DFT results

* tetragonal Al$_{2}$PN (space group I-42d): r2SCAN formation energy per atom -0.99 eV per atom
* Sr4GaSi3 (space group Pmm2): r2SCAN net transport spin polarization along the majority-spin direction 0.00 %, smallest unscreened plasma frequency for any polarisation direction 0.35 eV, plasma frequency maximized over polarization directions 2.78 eV, ρλ figure of merit 50.3 10⁻¹⁶ Ω m², resistivity × electron MFP, best axis 30.4 10⁻¹⁶ Ω m², root-mean-square Fermi speed ⟨v_F²⟩^(1/2) 4.70 10⁵ m/s
* orthorhombic silicon monosulfide (space group Cmc2$_{1}$): r2SCAN+D4 density ρ 2.24 g/cm3, energy above the convex hull of competing phases 76 meV/atom; vs lab value: SiS (phase not stated): density = 1.853 g/cm³ (288 K)
* tetragonal tungsten monoboride(1 1 2) slab: r2SCAN work function Φ 4.78 eV
* hexagonal SrP (space group P-62m): perturbation theory (r2SCAN) AMSET input high-frequency relative permittivity 6.6
* orthorhombic AuSi(1 0 0) slab (space group Pnma): r2SCAN surface energy 0.76 J/m2
* Heusler SnPd$_{2}$Sc: r2SCAN density ρ 8.90 g/cm3, energy above the convex hull of competing phases -36 meV/atom, density of states at the Fermi energy 0.43 per eV per atom
* orthorhombic Pd$_{5}$Mg$_{2}$Sb (space group Pbam): anisotropic Eliashberg theory in r2SCAN anisotropic Migdal–Eliashberg critical temperature T$_{c}$ calculated with r²SCAN 0.0 K
* hexagonal Mn$_{6}$ZrSi$_{6}$ (space group P6/mmm): r2SCAN formation energy per atom -0.44 eV per atom
* orthorhombic In$_{2}$ZnCu$_{2}$S$_{5}$ (space group C222$_{1}$): HSE06 calculated E$_{g}$^dir 1.46 eV
* rhombohedral AlScCO (space group R-3m), temperature: 900, bands: hse06, carriers: electrons, doping: 19: strained cells' levels (r2SCAN, without spin-orbit coupling) electron DP constant 2.3 eV
* warwickite MgScO$_{4}$B: DD-r2SCANH calculated band gap E$_{g}$ 8.09 eV
* tellurobismuthite (bismuth(III) telluride): optB86b-vdW calculated E$_{g}$^dir 0.31 eV; vs lab value: smallest direct gap = 0.18 eV
* tetragonal Nd$_{5}$NaSe$_{8}$ (space group I-4): r2SCAN with independent particles and HSE06's gap, at 589 nm (remark: 4f levels left out) Δn at 589 nm (for hν < direct E$_{g}$) 0.020, n at 589 nm (for ħω < direct E$_{g}$) 3.14
* hexagonal GaScO$_{3}$ (space group P6$_{3}$/mmc): HSE06 calculated band gap E$_{g}$ 4.71 eV
* cubic ordered Cd$_{0.125}$Zn$_{0.875}$Se (space group F-43m): HSE06 calculated band gap E$_{g}$ 2.15 eV
* tetragonal ordered MgTe$_{0.8}$Se$_{0.2}$ (space group I-4m2): HSEsol, of the electrons alone, at long wavelengths optical anisotropy Δn 0.004, optical index n 2.215
* orthorhombic In$_{2}$Mg$_{5}$ (space group Ibam): isotropic Eliashberg theory in r2SCAN superconducting critical temperature T$_{c}$ from the isotropic Eliashberg equations 0.1 K
* monoclinic Cr$_{2}$MnSe$_{4}$(2 0 -1) slab (space group C2/m): r2SCAN surface energy 0.42 J/m2
* orthorhombic ZnBaCl$_{4}$ (space group Pbcn): r2SCAN+rVV10 G 11 GPa, E 30 GPa
* triclinic calcium metagermanate (space group P-1): r2SCAN density ρ 3.94 g/cm3, energy above the convex hull of competing phases 25 meV/atom, cohesive energy of the solid 5.38 eV per atom; vs lab value: density = 3.75 g/cm³ (wollastonite type)
* trigonal Nb$_{2}$TiO$_{6}$ (space group P321): HSE06 calculated band gap E$_{g}$ 0.16 eV
* monoclinic Al$_{2}$Sr$_{3}$As$_{4}$(1 0 0) slab (space group C2/c): r2SCAN+rVV10 surface energy 0.75 J/m2
* cubic Pt$_{3}$Gd (space group Pm-3m): r2SCAN, with independent particles k$_{film}$(365 nm) 2.92, refractive index n of the film at 365 nm 2.40